First-principles data

compound  symmetry  functional  result  experiment
Sn2OF2  P2_1/c, #14  r2SCAN+U+rVV10  ρ_calc 5.62 g cm⁻³  Sn2OF2 (C2/m): density 5.11 g/cm³ (single crystal, measured density)
GaTiAsO6  P321, #150  r2SCAN+rVV10  ρ_calc 5.48 g cm⁻³; E_coh per atom 5.38 eV/atom  -
LaMnFeCrN4  P32  r2SCAN meta-GGA  ρ_calc 5.78 g cm⁻³; E_compound − E_competing phases 130 meV per atom; E_coh per atom 5.05 eV/atom; electronic density of states at the Fermi level N(E_F) 0.29 per eV per atom  -
Zr3RuB4  Pmmm  r2SCAN meta-GGA  ρ_calc 7.16 g cm⁻³; E_compound − E_competing phases 57 meV per atom; E_coh per atom 6.94 eV/atom; electronic density of states at the Fermi level N(E_F) 0.22 per eV per atom  -